DFT results

BLYP+U run on manganese(II) pyroarsenate (Mn2As2O7) (C2/m), (1 1 0)-oriented surface, t_film = 10.4 Å (remark: not the ground state) finished: net magnetic moment μ = 0.91 μ_B/atom
mBEEF run on EuIrPt (Imma) finished: net magnetic moment μ = 2.23 μ_B/atom
HSE06 run on RuCo2Cu2Al5 (Amm2) finished: net magnetic moment μ = 0.28 μ_B/atom
r2SCAN run on TiVO4, film, in (110) orientation,, film thickness ca. 14 Å, Miller indices {112} in the underlying tetragonal lattice, Se substitution at the outermost O positions (remark: doubtful: the cell isn't fully relaxed) finished: net magnetic moment μ = 0.17 μ_B/atom
r²SCAN+rVV10 run on chromium sulfide chloride (CrSCl) (P3m1), 2D sheet, 2L finished: net magnetic moment μ = 1.00 μ_B/atom
r²SCAN+rVV10 run on Co2Cu5 (C2/m), (1 0 0)-oriented surface, t_film = 8.2 Å finished: net magnetic moment μ = 0.53 μ_B/atom
r2SCAN run on Re3Fe3AlGa (Fmmm) finished: net magnetic moment μ = 1.00 μ_B/atom
r2SCAN run on WFe3 (Pm-3m) finished: net magnetic moment μ = 0.97 μ_B/atom
r2SCAN run on NiAu2, film, in (001) orientation,, thickness of about 13 Å, with substitution of the outermost Au by Ag finished: net magnetic moment μ = 0.19 μ_B/atom
BEEF-vdW run on TiCo5 (Cmmm), (100) surface, 5.2 Å film (remark: doubtful) finished: net magnetic moment μ = 1.11 μ_B/atom
HSE06 run on Fe2Pt2PdMn2Ni (C2/m) finished: net magnetic moment μ = 2.04 μ_B/atom
r2SCAN run on D03 Fe3Ge, (1 1 0)-oriented surface, t_film = 6.0 Å finished: net magnetic moment μ = 1.94 μ_B/atom
HSE06 run on V2FePt3 (Cmmm), (0 1 0)-oriented surface, t_film = 5.7 Å (remark: not the ground state) finished: net magnetic moment μ = 1.45 μ_B/atom
optB86b-vdW+SOC run on Y3Fe2B2N3 (I4/mmm) finished: net magnetic moment μ = 0.23 μ_B/atom
HSE06 run on Co4Cu, film, in (110) orientation,, roughly 12 Å in thickness, a {210} face of the cubic parent, outermost cobalt substituted with nickel finished: net magnetic moment μ = 1.45 μ_B/atom
MS1 run on Pd4Ni (I4/mmm) finished: net magnetic moment μ = 0.47 μ_B/atom